Calculated properties

With TASK, we obtain for the (100) Mg3Hf2TiN6 surface [C2/m] (13.2 Å film) an electron affinity (EA) of 1.9 eV.

With N12, we obtain for the (100) ordered Mg0.5Hg0.25Zn0.25Se surface [I-42m] (5.9 Å film) an electron affinity (EA) of 4.5 eV.

With DFT-PBEsol, we obtain for the (001) ordered Cs0.2Rb0.8Br surface [Immm] (12.2 Å film) an electron affinity (EA) of 1.6 eV.

With DFT (LDA), we obtain for a substitutional Nb impurity at the Te site in a sheet of ZrTeS4 (1 in 6) an electron affinity (EA) of 5.4 eV.

Calculations on the (110) K2NiF6 surface [Fm-3m] (11.4 Å film) with DFT-PBEsol yield an electron affinity (EA) of 6.4 eV.

With DFT (r2SCAN), we obtain for the (010) ordered Mg0.5Hg0.5Se surface [Cm] (8.6 Å film) an electron affinity (EA) of 4.3 eV.

Calculations on the (100) ordered In0.8Al0.2Sb surface [I-4m2] (9.1 Å film) with DFT (r2SCAN) yield an electron affinity (EA) of 3.8 eV.

With HISS, we obtain for the (11-20) surface of In3GaPSb3 [R3m] (11.1 Å film) an electron affinity (EA) of 3.8 eV.

Calculations on the (100) ordered In0.4Ga0.6As0.4Sb0.6 surface [Imm2] (8.6 Å film) with DFT (r2SCAN) yield an electron affinity (EA) of 4.1 eV.

With sX-LDA, we obtain for the (010) InGa2P2Sb surface [Cm] (4.1 Å film) an electron affinity (EA) of 3.7 eV.

Calculations on the (100) In5N2PAs2 surface [Imm2] (3.9 Å film) with DFT (LDA) yield an electron affinity (EA) of 4.1 eV.

Calculations on the (001) GdRuO4 surface [P2_1/c] (3.6 Å film) with DFT (r2SCAN) (remark: not the ground state) yield an electron affinity (EA) of 4.3 eV.

Calculations on a two-dimensional crystal of ordered Zr0.6Ti0.4S2 [C2/m] (1 layer) with DFT (LDA) yield an electron affinity (EA) of 5.9 eV.

Calculations on a two-dimensional crystal of TeO3 [C2/m] (1 layer) with optB88-vdW yield an electron affinity (EA) of 6.5 eV.

Calculations on a two-dimensional crystal of PbO [P6_3mc] (2 layers) with rVV10 (remark: doubtful) yield an electron affinity (EA) of 2.6 eV.

Calculations on the (001) ScAgTe2 surface [P-42_1m] (4.6 Å film) with hybrid DFT (HSE06) yield an electron affinity (EA) of 3.8 eV.

Calculations on the (100) ordered In0.8Ga0.2P0.8As0.2 surface [Imm2] (4.1 Å film) with r2SCAN+D3(BJ) yield an electron affinity (EA) of 3.8 eV.

Calculations on the (11-20) BiGaTeO6 surface [P312] (10.4 Å film) with DFT (LDA) yield an electron affinity (EA) of 5.1 eV.

With DFT (r2SCAN), we obtain for the (110) surface of rock-salt SrS [Fm-3m] (8.4 Å film) an electron affinity (EA) of 1.6 eV.

Calculations on the (010) RbSiH3 surface [P2_1/m] (13.4 Å film) with HISS+SOC yield an electron affinity (EA) of 1.2 eV.

With DFT (LDA), we obtain for the (10-11) surface of SrAg2Te2 [P-3m1] (7.1 Å film) an electron affinity (EA) of 3.2 eV.

With HSE12s, we obtain for the (001) NaCuF3 surface [Pnma] (8.1 Å film) an electron affinity (EA) of 2.8 eV.

Calculations on the (110) KTiPSe5 surface [C2/m] (13.5 Å film) with DFT-PBEsol yield an electron affinity (EA) of 4.7 eV.

Calculations on the (110) BaHfSe3 surface [Cmcm] (10.0 Å film) with HLE16 yield an electron affinity (EA) of 4.7 eV.